Computed values

TiN(111), with a full layer of O in the places of the next N, and H on one O in three, carrying the product of O-H* + CoCp(CO)2 → O-Co(CO)2* + CpH, reaction Co(CO)2* + H2 → Co(CO)(H2)* + CO, surface cell area 0.93 nm², p = 10 Pa
functional: transition-state theory on rev-vdW-DF2//r2SCAN+rVV10
remark: not checked against measurements; includes a rearrangement of the surface; the precursor's own reaction is doubtful
Arrhenius activation energy of the reaction from the adsorbed state at 250 °C: 1.07 eV
decadic logarithm of the rate coefficient in s⁻¹ for reaction out of the adsorbed state at 250 °C: 2.4

OH-terminated amorphous SiO2 (4.1 OH nm⁻²), reaction AlH3(NMe3) → AlH3* + NMe3 (AlH3(NMe3) = trihydrido(trimethylamine)aluminium) at a full inhibitor layer of (dimethylamino)trimethylsilane (bound by SiMe3(NMe2) + H* → SiC3H9* + C2H7N; 2.8 per nm²), less one molecule per cell,, surface cell area 1.45 nm², p = 10 Pa
functional: transition-state theory on optB88-vdW//r2SCAN+rVV10
remark: not checked against measurements; from a constrained structure, not a true saddle; one patch of a glass that a learned potential made; the products lie above the transition state; the slab has a lower form; with estimated vibrations
Arrhenius activation energy of the reaction from the adsorbed state at 250 °C: 0.54 eV
decadic logarithm of the rate coefficient in s⁻¹ for reaction out of the adsorbed state at 250 °C: 7.5
decadic logarithm of the reaction probability per incident molecule at 250 °C: -4.2

OH-terminated amorphous HfO2 (6.7 OH nm⁻²), reaction O-H* + Mo(NMe2)4 → O-Mo(NMe2)3* + HNMe2 (Mo(NMe2)4 = tetrakis(dimethylamido)molybdenum), surface cell area 1.19 nm², p = 10 Pa
functional: transition-state theory on ωB97M-V//r2SCAN+rVV10
remark: r2SCAN+rVV10 missed its lab check on sticking probabilities; a spin crossing wasn't calculated; a structure isn't fully relaxed; its electronic state is in doubt; one patch of a glass that a learned potential made; the path was followed in a higher electronic state
Arrhenius activation energy of the reaction from the adsorbed state at 250 °C: 0.21 eV
decadic logarithm of the rate coefficient in s⁻¹ for reaction out of the adsorbed state at 250 °C: 11.2

clean W(110) surface, reaction HfCl4 → HfCl3* + Cl* at a full inhibitor layer of phenol (bound by phenol → C6H5O* + ½ H2; 2.7 per nm²), less one molecule per cell,, surface cell area 1.48 nm², p = 10 Pa
functional: transition-state theory on rev-vdW-DF2//r2SCAN+rVV10
remark: not checked against measurements; with estimated vibrations
Arrhenius activation energy of the reaction from the adsorbed state at 250 °C: 0.77 eV
decadic logarithm of the rate coefficient in s⁻¹ for reaction out of the adsorbed state at 250 °C: 5.7
log10 of the reverse rate constant in s⁻¹ at 250 °C: 10.2
log10 of the site-normalized forward reaction rate in s⁻¹ at 250 °C, treating the reaction as irreversible: 4.1